ordered Ta2CSeTe0.5S0.5 in Cm, monoclinic was studied in rVV10, where its volume per atom equals 18 Å³ per atom.
AsSeCl in P3m1, trigonal was studied in r2SCAN+D4, where its volume per atom equals 24 Å³ per atom.
Within HISS, PbAg2SiS3Se in P1, triclinic (remark: without LO-TO splitting) is found to have a highest Γ-point phonon frequency of 526 cm⁻¹.
Within DFT-r2SCAN, α-silver gallate is found to have a formation energy per atom of -1.4 eV atom⁻¹.
Within SOGGA11, BaCaBiTaO6 in R3, rhombohedral (remark: doubtful) is found to have a harmonic average of the effective mass of holes over crystal directions of 0.890 mₑ.
Within DFT-PBEsol, CuTaO3 in R-3c, rhombohedral is found to have a volume per atom of 11 Å³ per atom.
Within PBEsol+DMFT, HgMn4S2Te3 in R3m, rhombohedral (remark: not the ground state) is found to have a largest screened d-shell local moment in the paramagnetic phase of 4.838 μB and a largest instantaneous d-electron local moment of 4.855 μB.
Within PET-MAD-S 1.6 (machine-learned potential), Ca2MgS3 in P-3m1, trigonal is found to have a Hill-averaged shear modulus GH of 41.94 GPa, a VRH Young's modulus of 103.9 GPa, a stiffness matrix element C11 of 117.1 GPa, a stiffness matrix element C12 of 39.91 GPa, a stiffness matrix element C13 of 40.24 GPa and a stiffness matrix element C33 of 121.2 GPa.
Within r2SCAN+rVV10, TaNb2Ru3Ni3Cu3 in P-1, triclinic is found to have a D(E) averaged from about 0.4 eV below to about 0.4 eV above EF of 0.363 states/eV per atom and an energy of mixing ΔE_mix (reference states: NbRuNiCu and TaRuNiCu, both in space group Pmmm) of 0.110 meV/atom.
Within mBEEF, Ti3Ge in Pm-3n is found to have a D(E) averaged from about 0.2 eV below to about 0.2 eV above EF of 1.423 states/eV per atom.
NaScRuH6 in F-43m, cubic was studied in PET-OMAD-S (machine-learned potential), where its min. optical phonon freq. at Γ (imag. as negative) equals 173.1 cm⁻¹.
Within vdW-DF2, Mg4MnSe2Te3 in Imm2, orthorhombic (constrained to the Cd4MnSe2Te3 lattice) is found to have a calculated energy band gap of 0.8 eV.
AgCu2Al in I-4m2, tetragonal was studied in DFT-PBEsol (remark: without LO-TO splitting), where its highest Γ-point phonon frequency equals 268 cm⁻¹.
Within DFT-HSE06, AlB2-type titanium diboride in P6/mmm, hexagonal (remark: without LO-TO splitting) is found to have a highest Γ-point phonon frequency of 920 cm⁻¹.
Within DFT-PBEsol, PdAg3 in I4/mmm is found to have a formation energy per atom of 0.0 eV atom⁻¹.
CuGaAl in F-43m, cubic was studied in SevenNet-0 (machine-learned potential), where its vL (polycrystal) equals 4.646 km s⁻¹, its aggregate shear-wave velocity VS equals 1.933 km s⁻¹ and its Debye temperature ΘD from the average sound velocity equals 258.3 K.